With rev-vdW-DF2, we obtain for Sb_3 on bare Si(100)-p(2×2) with tilted (buckled) dimers (lowest-energy structure found, unreacted with the surface) (remark: the same calculation in r2SCAN+rVV10 missed its lab check) a cohesive energy per atom of the adsorbed cluster, including its bonding to the surface, vs. free atoms (positive = bound) of 3.35 eV.